Calculated properties

| Crystal | Space group | System | Method | Result |
|---|---|---|---|---|
| ordered MgSe0.5Te0.5 | P3m1 | - | PET-MAD-S 1.6 (machine-learned potential) | volume 29.9 Å³/atom |
| Br5Cs2Ni | I4mm | (100) slab, 15.0 Å slab | DFT-HSE06 | net moment 0.12 μB/atom |